Q: What does r²SCAN give for a neutral Al_{Be} center in BeInAlSe₄ (space group I4̄) (56-atom cell, from the pure elements) (remark: doubtful)?
A: The ΔE_f is 0.67 eV.

Q: What does LDA give for a (001) slab of MgCd₄O₅ (about 9 Å thick, with Zn for the outermost Cd)?
A: The ionization potential is 5.99 eV.

Task: estimate the PET-OMat-S (machine-learned potential) result for a Mg_{Ir} center (site 1 of 2) in TaIr (space group Pmma) (1 in 12).
Answer: substitution energy E_sub 2.14 eV

Q: What does r²SCAN give for the (10-10) surface of Ti3Co2Cu (space group P-3m1) (14.5 Å film) (remark: doubtful)?
A: The work function is 3.60 eV.

Task: estimate the HSE06 result for Zn₈SeTe₇ (space group P3m1).
Answer: computed maximum gap around the Fermi energy 1.681 eV and computed E_LUMO − E_HOMO 1.681 eV

Task: estimate the HSE06 result for Cs₂MgCrH₆ (space group P3̄m1).
Answer: net magnetic moment μ 0.20 Bohr magnetons per atom

Q: What does HSE06 give for the (101) surface of LaAgF4 (space group P4/mmm) (9.9 Å film)?
A: The ionization potential is 7.45 eV.

Task: estimate the HSE06 result for a Mo_{In} center in CuAl2-type AgIn₂ (1 in 16) (remark: doubtful).
Answer: substitution energy E_sub 2.33 eV

Q: What does LDA give for Ni₄TeSSe₆ (space group Cm) (remark: doubtful: it includes the strain energy of another functional's geometry)?
A: The E_mix (ref. Ni₂TeSe₃ and Ni₂SSe₃, both C2/m) is 11.33 meV per atom.

Q: What does r²SCAN give for a MnCoGe(101̄0) slab (space group P6̄2m) (10.5 Å film)?
A: The work function is 4.24 eV.

Q: What does r2SCAN+rVV10 give for a neutral V_{Mn} center (site 2 of 2) in Cs₂Mn₃Te₄ (space group Ibam) (36-atom cell, from the pure elements) (remark: not the ground state; doubtful: it includes the strain energy of another functional's geometry)?
A: The ΔE_f is 2.00 eV.

Q: What does MACE-MPA-0 (machine-learned potential) give for a neutral V_{Pd} center in MnPdNi₄ (space group F4̄3m) (24-atom cell, from the pure elements)?
A: The ΔE_f is 2.05 eV.

Q: What does MACE-MPA-0+D3(BJ) (machine-learned potential) give for CsTlO2 (space group R-3m)?
A: The wavenumber of the lowest-lying optical phonon at the Brillouin zone centre (negative if imaginary) is 53.39 cm^-1.

Task: estimate the rVV10 result for Ta₂WVS₈ (space group Pmm2) (remark: doubtful).
Answer: spin polarization P close to the Fermi level -13.08 %

Task: estimate the bond-order (force field) result for a Cd₆Se₅Te(101̄0) slab (space group P31m) (6.5 Å film).
Answer: specific surface energy 0.72 J/m^2

Q: What does OFR2 give for HfTi4Al2C3 (space group R3m)?
A: The electronic density of states near the Fermi level (within about 0.4 eV) is 0.342 states/eV per atom.

Task: estimate the PBEsol result for a neutral V_{Cu} center in FeAgCuO₄ (space group Imma) (28-atom cell, from the pure elements).
Answer: ΔE_f 1.74 eV

Task: estimate the SG4 result for a ZnMoN₂(112̄0) slab (space group P6₃mc) (4.3 Å film).
Answer: electron affinity χ 4.51 eV

Q: What does HSE06 give for Y₂Ir₃Ga (space group P6₃/mmc)?
A: The electronic density of states near the Fermi level (within about 0.4 eV) is 0.438 states/eV per atom.

Q: What does PET-OMat-S (machine-learned potential) give for a TiAg₂Cu₃Al₄(010) slab (space group Cm) (6.2 Å film)?
A: The specific surface energy is 1.09 J/m^2.

Q: What does PBEsol give for a Si_{Bi} center in LaYBi₂ (space group R3̄m) (1 in 14)?
A: The electronic density of states near the Fermi level (within about 0.4 eV) is 0.296 states/eV per atom.

Q: What does r²SCAN give for a neutral Ir interstitial in BaCaIr2N2 (space group P-4m2) (24-atom cell)?
A: The electronic density of states near the Fermi level (within about 0.4 eV) is 0.293 states/eV per atom.

Q: What does PBEsol give for a neutral V_{Zr} center in Zr₂MoSi₂ (space group P4/mbm) (30-atom cell, from the pure elements)?
A: The ΔE_f is 4.63 eV.

Q: What does r2SCAN+rVV10 give for a neutral V_{Ca} center (11-fold site) in Ca₆NiAs₂ (space group P6̄2m) (27-atom cell)?
A: The electronic density of states near the Fermi level (within about 0.4 eV) is 0.316 states/eV per atom, the spin polarization P close to the Fermi level is -2.54 %, the net μ_spin per cell is 1.958 μ_B and the largest on-site spin moment is 0.229 μ_B.